Computed values

Q: What does LAK on r2SCAN geometries give for an H atom (of a hydroxyl; nearest O at 0.976 and 2.57 Å; its O has Ga at 2.10 Å (which has 5 O), In at 2.18 Å (5 O), In at 2.32 Å (6 O)) at interstitial H (charge -1; as a hydroxyl; nearest metals Ga at 2.5 Å, Ga at 2.6 Å, In at 2.6 Å, Ga at 2.8 Å and In at 2.8 Å) in amorphous indium gallium oxide with an atomic In:Ga ratio of 1:2 (remark: such values missed their lab check, which had only other elements; a learned potential made the glass; metals trap two of the electrons, and in HSE06 such forms are almost never as stable as charge +1; includes a lasting rearrangement of the glass)?
A: The quadrupole coupling C_Q of ²H is 0.269 MHz and the field-gradient asymmetry η is 0.05.

Q: What does r²SCAN give for an H atom (of a hydroxyl; nearest O at 0.979 and 1.76 Å; its O has Zn at 2.05 Å (which has 5 O), In at 2.21 Å (5 O), In at 2.50 Å (7 O)) at interstitial H (charge -1; as a hydroxyl; nearest metals Zn at 2.6 Å, In at 2.9 Å, In at 2.9 Å, Ga at 3.0 Å and In at 3.1 Å) in amorphous indium gallium zinc oxide with an atomic ratio of In:Ga:Zn = 3:1:1 (remark: such values missed their lab check, which had only other elements; a learned potential made the glass; it may ionize in a larger cell; metals trap two of the electrons, and in HSE06 such forms are almost never as stable as charge +1)?
A: The quadrupole coupling C_Q of ²H is 0.247 MHz and the field-gradient asymmetry η is 0.02.

Q: What does r²SCAN give for an H atom (of a hydroxyl; nearest O at 0.987 and 1.83 Å; its O has Zn at 1.99 Å (which has 4 O), Zn at 2.13 Å (4 O), Zn at 2.16 Å (5 O)) at interstitial H (charge +1; as a hydroxyl; nearest metals Zn at 2.3 Å, Zn at 2.5 Å, Zn at 2.5 Å, Zn at 2.6 Å and Ga at 2.8 Å) in amorphous indium gallium zinc oxide with an atomic ratio of In:Ga:Zn = 2:1:3 (remark: such values missed their lab check, which had only other elements; a learned potential made the glass)?
A: The quadrupole coupling C_Q of ²H is 0.232 MHz and the field-gradient asymmetry η is 0.01.

Q: What does LAK on r2SCAN geometries give for an H atom (neighbours Ga at 1.61 Å (which has 3 O), Zn at 1.91 Å (3 O); nearest O at 2.62 and 2.70 Å) at an O vacancy holding one H (charge +1; as H on metal; the missing O was bonded to 2 Ga and 1 Zn; nearest metals Ga at 2.1 Å, Zn at 2.3 Å, Ga at 2.4 Å, Ga at 3.0 Å and Zn at 3.2 Å) in amorphous Ga-Zn oxide (Ga:Zn = 1:2) (remark: such values missed their lab check, which had only other elements; a learned potential made the glass; includes a lasting rearrangement of the glass)?
A: The quadrupole coupling C_Q of ²H is 0.059 MHz and the field-gradient asymmetry η is 0.51.

Task: estimate the HSE06 on r2SCAN geometries result for an H atom (neighbours Ga at 1.60 Å (which has 3 O), Zn at 2.24 Å (4 O); nearest O at 2.53 and 2.54 Å) at an O vacancy with one H 2.0 Å away (charge -1; as H on metal; the missing O was bonded to 3 In and 1 Ga; the metals nearest to the vacant site are Ga at 1.8 Å, In at 1.8 Å, In at 2.2 Å, In at 2.4 Å and Ga at 3.8 Å) in amorphous indium gallium zinc oxide with an atomic ratio of In:Ga:Zn = 3:2:1 (remark: such values missed their lab check, which had only other elements; a learned potential made the glass; it may ionize in a larger cell; metals trap two of the electrons, and in HSE06 such forms are almost never as stable as charge +1).
Answer: quadrupole coupling C_Q of ²H 0.070 MHz and field-gradient asymmetry η 0.10

Task: estimate the LAK on r2SCAN geometries result for an H atom (neighbours Ga at 1.56 Å (which has 3 O), Ga at 2.08 Å (4 O); nearest O at 2.39 and 2.51 Å) at an O vacancy with one H 3.0 Å away (charge +1; as H on metal; the missing O was bonded to 2 In and 2 Ga; the metals nearest to the vacant site are In at 2.2 Å, Ga at 2.4 Å, Ga at 2.4 Å, In at 2.8 Å and Ga at 3.4 Å) in amorphous indium gallium oxide with an atomic In:Ga ratio of 1:1 (remark: such values missed their lab check, which had only other elements; a learned potential made the glass).
Answer: quadrupole coupling C_Q of ²H 0.080 MHz and field-gradient asymmetry η 0.20

Q: What does HSE06 on r2SCAN geometries give for an H atom (neighbours Ga at 1.66 Å (which has 4 O), In at 2.38 Å (5 O); nearest O at 2.56 and 2.57 Å) at an O vacancy holding one H (charge +1; as H on metal; the missing O was bonded to 1 In, 2 Ga and 1 Zn; nearest metals Ga at 2.0 Å, Zn at 2.1 Å, In at 2.3 Å, Ga at 2.4 Å and Ga at 3.4 Å) in amorphous indium gallium zinc oxide with an atomic ratio of In:Ga:Zn = 2:3:1 (remark: such values missed their lab check, which had only other elements; a learned potential made the glass; includes a lasting rearrangement of the glass)?
A: The quadrupole coupling C_Q of ²H is 0.063 MHz and the field-gradient asymmetry η is 0.13.

Q: What does LAK on r2SCAN geometries give for an H atom (of a hydroxyl; nearest O at 0.984 and 1.98 Å; its O has Ga at 1.93 Å (which has 5 O), In at 2.34 Å (6 O), In at 2.40 Å (5 O)) at interstitial H (charge -1; as a hydroxyl; nearest metals Ga at 2.4 Å, In at 2.5 Å, In at 2.7 Å, In at 2.9 Å and In at 3.0 Å) in amorphous indium gallium oxide with an atomic In:Ga ratio of 2:1 (remark: such values missed their lab check, which had only other elements; a learned potential made the glass; the structure isn't a minimum in HSE06; it may ionize in a larger cell; metals trap two of the electrons, and in HSE06 such forms are almost never as stable as charge +1)?
A: The quadrupole coupling C_Q of ²H is 0.236 MHz and the field-gradient asymmetry η is 0.04.

Task: estimate the HSE06 on r2SCAN geometries result for an H atom (neighbours In at 1.92 Å (which has 5 O), In at 2.12 Å (5 O); nearest O at 2.42 and 2.45 Å) at interstitial H (charge -1; as H on metal; nearest metals In at 1.9 Å, In at 2.1 Å, Ga at 2.3 Å, Ga at 2.6 Å and In at 2.8 Å) in amorphous In-Ga-Zn oxide (In:Ga:Zn = 10:1:1) (remark: such values missed their lab check, which had only other elements; a learned potential made the glass; usually not the lowest form at this charge).
Answer: quadrupole coupling C_Q of ²H 0.044 MHz and field-gradient asymmetry η 0.23

Q: What does HSE06 on r2SCAN geometries give for an H atom (neighbours Zn at 1.74 Å (which has 3 O), Zn at 1.80 Å (4 O); nearest O at 2.66 and 2.77 Å) at an O vacancy holding one H (charge -1; as H on metal; the missing O was bonded to 1 In and 3 Zn; nearest metals Zn at 1.9 Å, Zn at 2.1 Å, Zn at 2.1 Å, In at 2.2 Å and Zn at 3.1 Å) in amorphous In-Zn oxide (In:Zn = 1:3) (remark: such values missed their lab check, which had only other elements; a learned potential made the glass; it may ionize in a larger cell; metals trap two of the electrons, and in HSE06 such forms are almost never as stable as charge +1)?
A: The quadrupole coupling C_Q of ²H is 0.065 MHz and the field-gradient asymmetry η is 0.03.

Q: What does r²SCAN give for an H atom (neighbours Ga at 1.57 Å (which has 3 O), Zn at 2.08 Å (4 O); nearest O at 2.53 and 2.82 Å) at an O vacancy holding one H (charge +1; as H on metal; the missing O was bonded to 2 Ga and 1 Zn; nearest metals Ga at 1.8 Å, Zn at 2.0 Å, Ga at 2.8 Å, Zn at 3.3 Å and Ga at 3.5 Å) in amorphous indium gallium zinc oxide with an atomic ratio of In:Ga:Zn = 1:3:2 (remark: such values missed their lab check, which had only other elements; a learned potential made the glass; includes a lasting rearrangement of the glass)?
A: The quadrupole coupling C_Q of ²H is 0.079 MHz and the field-gradient asymmetry η is 0.14.

Task: estimate the r²SCAN result for an H atom (of a hydroxyl; nearest O at 1.025 and 1.49 Å; its O has Zn at 1.94 Å (which has 4 O), In at 2.02 Å (4 O)) at an O vacancy holding two H (charge +2; as one H on metal and a hydroxyl; the missing O was bonded to 2 In and 2 Zn; nearest metals Zn at 1.9 Å, Zn at 1.9 Å, In at 2.6 Å, In at 2.9 Å and Zn at 3.3 Å) in amorphous indium zinc oxide with an atomic In:Zn ratio of 1:5 (remark: such values missed their lab check, which had only other elements; a learned potential made the glass).
Answer: quadrupole coupling C_Q of ²H 0.143 MHz and field-gradient asymmetry η 0.20